MACE-MPA-0 (machine-learned potential) predicts that MnCrGe₂ (Fm-3m) has a polycrystalline longitudinal sound velocity of 2.835 km/s, a transverse elastic wave velocity in the polycrystal of 0.770 km/s and a Debye temperature from elastic constants of 108.7 K.

revPBE gives LiMnPO₄ (I-4) a computed bandgap of 2.92 eV.

PBE0@PBE gives a sheet of SnI2 (on the lattice of GeI2) a CBM depth below vacuum of 2.74 eV.

rigid-ion Morse (force field) gives SnGeSiO6 (P2) a mean atomic volume of 18.0 Å^3/atom.